Computed values

tetragonal Fe6SnGeC2 [P4/mmm, no. 123] by DFT-PBEsol -> average volume per atom 10.5 Å3/atom
Mg2CdZn3O6 [Cm], -2.25% uniaxial strain along [001] by vdW-DF-cx -> average volume per atom 12.7 Å3/atom
rhombohedral Zn2STe [R3m, no. 160] by MACE-MPA-0 (machine-learned potential) -> average volume per atom 24.7 Å3/atom
hexagonal Sc2AlBi3 [P-6m2, no. 187] by DFT (LDA) -> average volume per atom 26.1 Å3/atom
rhombohedral Zn5S3Se2 [R3m, no. 160] by Stillinger-Weber (force field) -> average volume per atom 21.1 Å3/atom
tetragonal Si2GeSn [P-4m2, no. 115] by DFT-PBE -> average volume per atom 24.9 Å3/atom
rhombohedral zinc silicon nitride [R-3m, no. 166] by DFT (LDA) -> average volume per atom 8.3 Å3/atom
rhombohedral NiAgCu2 [R3m, no. 160] by DFT-PBE -> average volume per atom 13.2 Å3/atom
monoclinic CoNi3Si4 [Pm, no. 6] by GFN1-xTB (tight binding) -> average volume per atom 13.3 Å3/atom
tetragonal Cu2OSe [P-4m2, no. 115], +1.6% biaxial strain in the (001) plane by PET-OMat-S (machine-learned potential) -> average volume per atom 15.7 Å3/atom
rhombohedral PbSiSb2 [R3m, no. 160], at 4 GPa by rev-vdW-DF2 -> average volume per atom 28.0 Å3/atom
tetragonal Sr3Hf2NbO9 [P4/mmm, no. 123] by DFT-PBE -> average volume per atom 13.9 Å3/atom
monoclinic GaInY2N4 [P2/m, no. 10] by DFT-PBEsol -> average volume per atom 12.6 Å3/atom
cubic NbMnCoAl [F-43m, no. 216], -0.5% biaxial strain in the (001) plane by PW91 -> average volume per atom 13.0 Å3/atom
tetragonal CuAlSiSe4 [I-4, no. 82] by DFT-PBE -> average volume per atom 23.3 Å3/atom
orthorhombic CaPbTi2O6 [Pmm2, no. 25] by AM05+U (remark: doubtful: it relaxed to a cell whose proportions differ from the given one's by over 8%) -> average volume per atom 12.2 Å3/atom